compound  symmetry  method  result
F6O4SrZr3  Fm-3m  r²SCAN  average second-order on-site IFC of Sr atoms 80 N/m; average second-order on-site IFC of Zr atoms 389 N/m; average second-order on-site IFC of O atoms 236 N/m; average second-order on-site IFC of F atoms 115 N/m
CF2Sc2  R-3m  r²SCAN+rVV10  average second-order on-site IFC of Sc atoms 223 N/m; average second-order on-site IFC of C atoms 228 N/m; average second-order on-site IFC of F atoms 92 N/m
Br4FeLi2  Cmmm  r²SCAN+U  average second-order on-site IFC of Li atoms 19 N/m; average second-order on-site IFC of Fe atoms 81 N/m; average second-order on-site IFC of Br atoms 54 N/m
bastnaesite cerium fluorocarbonate  -  r²SCAN+U  average second-order on-site IFC of Ce atoms 194 N/m; average second-order on-site IFC of C atoms 893 N/m; average second-order on-site IFC of O atoms 387 N/m; average second-order on-site IFC of F atoms 102 N/m
Mg2Sb2Zn  Ibam  r²SCAN  average second-order on-site IFC of Mg atoms 44 N/m; average second-order on-site IFC of Zn atoms 65 N/m; average second-order on-site IFC of Sb atoms 87 N/m
Ag2AlMnTe4  I-4  r²SCAN+rVV10  average second-order on-site IFC of Ag atoms 59 N/m; average second-order on-site IFC of Mn atoms 101 N/m; average second-order on-site IFC of Al atoms 124 N/m; average second-order on-site IFC of Te atoms 107 N/m
GaN5Sr6  P63/mcm  r²SCAN  average second-order on-site IFC of Sr atoms 103 N/m; average second-order on-site IFC of Ga atoms 279 N/m; average second-order on-site IFC of N atoms 122 N/m
praseodymium metaborate  C2/c  r²SCAN  average second-order on-site IFC of Pr atoms 218 N/m; average second-order on-site IFC of B atoms 586 N/m; average second-order on-site IFC of O atoms 390 N/m
PtSSb  P213  r²SCAN  average second-order on-site IFC of Pt atoms 141 N/m; average second-order on-site IFC of Sb atoms 181 N/m; average second-order on-site IFC of S atoms 101 N/m
SnB5O7F3  Cmc21  r²SCAN  average second-order on-site IFC of Sn atoms 84 N/m; average second-order on-site IFC of B atoms 592 N/m; average second-order on-site IFC of O atoms 456 N/m; average second-order on-site IFC of F atoms 195 N/m
AsGeP  C2  r²SCAN+rVV10  average second-order on-site IFC of Ge atoms 207 N/m; average second-order on-site IFC of As atoms 154 N/m; average second-order on-site IFC of P atoms 168 N/m
CaIn2O6Ti  R3  r²SCAN  average second-order on-site IFC of Ca atoms 159 N/m; average second-order on-site IFC of In atoms 256 N/m; average second-order on-site IFC of Ti atoms 308 N/m; average second-order on-site IFC of O atoms 184 N/m
Mg3NiO4  Cmmm  r²SCAN+U  average second-order on-site IFC of Mg atoms 191 N/m; average second-order on-site IFC of Ni atoms 205 N/m; average second-order on-site IFC of O atoms 197 N/m
Cr2MoO6Si  P1  r²SCAN+U  average second-order on-site IFC of Cr atoms 289 N/m; average second-order on-site IFC of Mo atoms 342 N/m; average second-order on-site IFC of Si atoms 404 N/m; average second-order on-site IFC of O atoms 256 N/m
In6Se7  P21/m  r²SCAN+rVV10  average second-order on-site IFC of In atoms 88 N/m; average second-order on-site IFC of Se atoms 91 N/m
F3ORbV  Pbam  r²SCAN+U  average second-order on-site IFC of Rb atoms 34 N/m; average second-order on-site IFC of V atoms 568 N/m; average second-order on-site IFC of O atoms 283 N/m; average second-order on-site IFC of F atoms 123 N/m